Computed values

| compound | space group | case | functional | result |
|---|---|---|---|---|
| BaNa₂S₂ (11-20) | P-3m1 | 6.8 Å film | DFT-PBE | CBM depth below vacuum 2.24 eV |
| InGa₂P₃ (10-10) | P6₃mc | 3.4 Å film | AM05 | ionization energy 5.20 eV |
| Na₂Au (101) | I4/mcm | 4.3 Å film | vdW-DF-cx | calculated Eg 0.00 eV |
| NaLaSn2O6 | I-42m | - | DFT-r2SCAN | crystal density 6.381 g/cc; average distance between Sn and its 6 nearest neighbours 2.049 angstrom |